1. Hf1 O4 W1 (010) surface in Cmmm, No. 65, 6.9 Å film: r2SCAN mean distance to the nearest neighbour 1.956 Å, distance between the film's outermost nuclei 6.213 Å, shortest distance between two atoms 1.869 Å
2. TiWN in P3m1, (11-20) surface, 4.5 Å film: PBE mean distance to the nearest neighbour 1.997 Å, distance between the film's outermost nuclei 2.963 Å, shortest distance between two atoms 1.923 Å
3. As2 Ga1 In1 (010) surface in Cm, No. 8, 10.5 Å film: PBE mean distance to the nearest neighbour 2.534 Å, distance between the film's outermost nuclei 9.082 Å, shortest distance between two atoms 2.466 Å
4. Mo1 Se1 Te1 in R3m, No. 160, 2D slab, 5 layers: PBE+D3(BJ) mean distance to the nearest neighbour 2.594 Å, height between the outermost atoms 29.64 Å, mean spacing of the layers 6.538 Å
5. NiAuSn8 in C222, (010) surface, 5.7 Å film: LDA mean distance to the nearest neighbour 2.649 Å, distance between the film's outermost nuclei 2.680 Å, shortest distance between two atoms 2.628 Å
6. Pd1 Pt1 Te4 (001) surface in P2₁/c, No. 14, 10.0 Å film: PBEsol mean distance to the nearest neighbour 2.679 Å, distance between the film's outermost nuclei 8.347 Å, shortest distance between two atoms 2.643 Å
7. AuAgZn2 in Fm-3m, (110) surface, 4.4 Å film: PBEsol mean distance to the nearest neighbour 2.681 Å, distance between the film's outermost nuclei 2.473 Å, shortest distance between two atoms 2.656 Å
8. alpha-Pt₂Si (100) surface, 7.9 Å film: PBE mean distance to the nearest neighbour 2.454 Å, distance between the film's outermost nuclei 6.028 Å, shortest distance between two atoms 2.429 Å
9. Al1 Ga4 N3 P2 (112̄0) surface in R3m, No. 160, 6.8 Å film: PBEsol mean distance to the nearest neighbour 2.004 Å, distance between the film's outermost nuclei 6.510 Å, shortest distance between two atoms 1.810 Å
10. RuNiGe2 in P21, (100) surface, 4.7 Å film: PBEsol mean distance to the nearest neighbour 2.403 Å, distance between the film's outermost nuclei 3.184 Å, shortest distance between two atoms 2.387 Å
11. tetragonal AgO (001) surface, 11.5 Å film: PBEsol mean distance to the nearest neighbour 2.026 Å, distance between the film's outermost nuclei 10.50 Å, shortest distance between two atoms 1.989 Å
12. Mo1 Ta1 (100) surface in Cmmm, No. 65, 6.4 Å film: PBEsol mean distance to the nearest neighbour 2.632 Å, distance between the film's outermost nuclei 4.682 Å, shortest distance between two atoms 2.614 Å